Computed values

Q: What does r²SCAN+rVV10 shifted to the HSE06 gap give for Sr8AuBi5 (I-4, tetragonal)?
A: The refractive index in the long-wavelength limit is 3.41, the high-frequency relative permittivity is 11.6, the refractive index at 589 nm is 3.34, the Δn (long-wavelength limit) is 0.135, the Δn(589 nm) is 0.368 and the direct absorption onset at α = 1 μm⁻¹ is 1.20 eV.